First-principles data

Compound  Space group  Case  Functional  Calculated maximum gap around the Fermi energy [eV]  Calculated E$_{LUMO}$ − E$_{HOMO}$ [eV]
InAl$_{5}$As$_{2}$Sb$_{4}$  P3m1  Se-for-Sb substitution (SeSb) (site 3 of 4), 1-in-12 replacement  DFT-HSE06  0.536  0.000